{"formula": "Sc6Sn2N", "sg": "P-3m1, #164", "xc": "MACE-MPA-0 (machine-learned potential)", "elastic constant C44 [GPa]": 40.06, "Hill-averaged Poisson ratio": 0.218, "vL (polycrystal) [km/s]": 5.293, "aggregate shear-wave velocity VS [km/s]": 3.179, "θD from the mean sound velocity [K]": 383.8}
{"formula": "In3GaP3Sb", "sg": "R3m", "xc": "MACE-MPA-0 (machine-learned potential)", "elastic constant C44 [GPa]": 23.76, "Hill-averaged Poisson ratio": 0.312, "empirical Vickers hardness estimate [GPa]": 4.039, "vL (polycrystal) [km/s]": 4.527, "aggregate shear-wave velocity VS [km/s]": 2.367, "θD from the mean sound velocity [K]": 261.7}
{"formula": "Sc3Pt2Zn", "sg": "P4/mmm, #123", "xc": "HISS", "elastic constant C44 [GPa]": 68.49, "Hill-averaged Poisson ratio": 0.272, "vL (polycrystal) [km/s]": 4.708, "aggregate shear-wave velocity VS [km/s]": 2.633, "θD from the mean sound velocity [K]": 333.0}
{"formula": "LuHfN", "sg": "P-6m2, #187", "xc": "SevenNet-l3i5 (machine-learned potential)", "elastic constant C44 [GPa]": 14.48, "Hill-averaged Poisson ratio": 0.378, "vL (polycrystal) [km/s]": 3.501, "aggregate shear-wave velocity VS [km/s]": 1.548, "θD from the mean sound velocity [K]": 202.6}
{"formula": "LaPtCu4", "sg": "P-6m2, #187", "xc": "PET-OMAD-S (machine-learned potential)", "elastic constant C44 [GPa]": 32.89, "Hill-averaged Poisson ratio": 0.363, "vL (polycrystal) [km/s]": 4.008, "aggregate shear-wave velocity VS [km/s]": 1.857, "θD from the mean sound velocity [K]": 247.6}
{"formula": "SrPbWMoO8", "sg": "I-4", "xc": "PET-OMat-S (machine-learned potential)", "elastic constant C44 [GPa]": 23.94, "Hill-averaged Poisson ratio": 0.322, "vL (polycrystal) [km/s]": 3.948, "aggregate shear-wave velocity VS [km/s]": 2.024, "θD from the mean sound velocity [K]": 270.9}
{"formula": "Li2PbSe2", "sg": "P-3m1", "xc": "PET-OMAD-S (machine-learned potential)", "elastic constant C44 [GPa]": 26.79, "Hill-averaged Poisson ratio": 0.264, "vL (polycrystal) [km/s]": 3.448, "aggregate shear-wave velocity VS [km/s]": 1.953, "θD from the mean sound velocity [K]": 229.6}
{"formula": "K2LiIrCl6", "sg": "I4/m", "xc": "PET-MAD-S 1.6 (machine-learned potential)", "elastic constant C44 [GPa]": 8.34, "Hill-averaged Poisson ratio": 0.340, "vL (polycrystal) [km/s]": 3.493, "aggregate shear-wave velocity VS [km/s]": 1.721, "θD from the mean sound velocity [K]": 201.3}
{"formula": "TiZr2Si2", "sg": "P4/mbm, #127", "xc": "PET-MAD-S 1.6 (machine-learned potential)", "elastic constant C44 [GPa]": 106.0, "Hill-averaged Poisson ratio": 0.207, "vL (polycrystal) [km/s]": 6.666, "aggregate shear-wave velocity VS [km/s]": 4.050, "θD from the mean sound velocity [K]": 511.1}
{"formula": "W2AlSb3", "sg": "P-4m2, #115", "xc": "MACE-MPA-0 (machine-learned potential)", "remark": "doubtful: the cell is unstable against strain in DFT", "elastic constant C44 [GPa]": 74.95, "Hill-averaged Poisson ratio": 0.380}
{"formula": "KLiHgF6", "sg": "P312, #149", "xc": "PET-MAD-S 1.6 (machine-learned potential)", "elastic constant C44 [GPa]": 13.24, "Hill-averaged Poisson ratio": 0.331, "vL (polycrystal) [km/s]": 3.290, "aggregate shear-wave velocity VS [km/s]": 1.655, "θD from the mean sound velocity [K]": 218.8}
{"formula": "VReP2", "sg": "P-3m1", "xc": "PET-OMat-S (machine-learned potential)", "elastic constant C44 [GPa]": 224.0, "Hill-averaged Poisson ratio": 0.233, "vL (polycrystal) [km/s]": 5.972, "aggregate shear-wave velocity VS [km/s]": 3.524, "θD from the mean sound velocity [K]": 485.6}
{"formula": "TaSbO5", "sg": "P4/nmm, #129", "xc": "MACE-MPA-0 (machine-learned potential)", "elastic constant C44 [GPa]": 42.37, "Hill-averaged Poisson ratio": 0.343, "vL (polycrystal) [km/s]": 5.280, "aggregate shear-wave velocity VS [km/s]": 2.584, "θD from the mean sound velocity [K]": 354.0}
{"formula": "CdHgZn5Se7", "sg": "R3m, #160", "xc": "Stillinger-Weber (force field)", "elastic constant C44 [GPa]": 22.02, "Hill-averaged Poisson ratio": 0.309, "vL (polycrystal) [km/s]": 4.090, "aggregate shear-wave velocity VS [km/s]": 2.151, "θD from the mean sound velocity [K]": 247.8}
{"formula": "CaNiZn4", "sg": "P-6m2, #187", "xc": "SevenNet-0 (machine-learned potential)", "elastic constant C44 [GPa]": 24.48, "Hill-averaged Poisson ratio": 0.356, "vL (polycrystal) [km/s]": 3.987, "aggregate shear-wave velocity VS [km/s]": 1.883, "θD from the mean sound velocity [K]": 246.2}
{"formula": "Mg4TeSe3", "sg": "P63mc", "xc": "PET-OMat-S (machine-learned potential)", "elastic constant C44 [GPa]": 14.03, "frequency of the highest optical mode at Γ in the computed cell [cm^-1]": 286.7, "ΔH_mix relative to MgTe (P63mc) and MgSe (P63mc) [meV atom⁻¹]": 9.078, "Hill-averaged Poisson ratio": 0.341, "vL (polycrystal) [km/s]": 4.275, "aggregate shear-wave velocity VS [km/s]": 2.102}
{"formula": "CsKTe", "sg": "R-3m, #166", "xc": "MACE-MPA-0 (machine-learned potential)", "elastic constant C44 [GPa]": 4.92, "Hill-averaged Poisson ratio": 0.332, "vL (polycrystal) [km/s]": 2.311, "aggregate shear-wave velocity VS [km/s]": 1.158, "θD from the mean sound velocity [K]": 103.4}
{"formula": "MgZn5Se4Te2", "sg": "P31m, #157", "xc": "SevenNet-l3i5 (machine-learned potential)", "elastic constant C44 [GPa]": 14.93, "Hill-averaged Poisson ratio": 0.339, "vL (polycrystal) [km/s]": 3.890, "aggregate shear-wave velocity VS [km/s]": 1.922, "θD from the mean sound velocity [K]": 216.1}
{"formula": "BiSeO", "sg": "I4/mmm, #139", "xc": "PET-OMat-S (machine-learned potential)", "elastic constant C44 [GPa]": 3.61, "Hill-averaged Poisson ratio": 0.392}
{"formula": "SrPb2SnO", "sg": "P4/mmm", "xc": "DFT-LDA", "elastic constant C44 [GPa]": 28.45, "Hill-averaged Poisson ratio": 0.275, "vL (polycrystal) [km/s]": 3.475, "aggregate shear-wave velocity VS [km/s]": 1.938, "θD from the mean sound velocity [K]": 221.0}
{"formula": "YZrSn", "sg": "P4/nmm", "xc": "SevenNet-0 (machine-learned potential)", "elastic constant C44 [GPa]": 25.29, "Hill-averaged Poisson ratio": 0.392, "vL (polycrystal) [km/s]": 3.949, "aggregate shear-wave velocity VS [km/s]": 1.662, "θD from the mean sound velocity [K]": 187.7}
{"formula": "Cd2ZnSeTe2", "sg": "I-4m2, #119", "xc": "Stillinger-Weber (force field)", "elastic constant C44 [GPa]": 25.21, "Hill-averaged Poisson ratio": 0.299, "vL (polycrystal) [km/s]": 3.695, "aggregate shear-wave velocity VS [km/s]": 1.977, "θD from the mean sound velocity [K]": 211.8}
{"formula": "VCo3Al2", "sg": "P4/mmm, #123", "xc": "SevenNet-0 (machine-learned potential)", "elastic constant C44 [GPa]": 96.58, "Hill-averaged Poisson ratio": 0.361, "vL (polycrystal) [km/s]": 6.412, "aggregate shear-wave velocity VS [km/s]": 2.992, "θD from the mean sound velocity [K]": 440.6}
{"formula": "CdIn2SnAs4", "sg": "I-42m, #121", "xc": "PET-MAD-S 1.6 (machine-learned potential)", "elastic constant C44 [GPa]": 31.25, "Hill-averaged Poisson ratio": 0.318, "vL (polycrystal) [km/s]": 3.871, "aggregate shear-wave velocity VS [km/s]": 2.000, "θD from the mean sound velocity [K]": 218.6}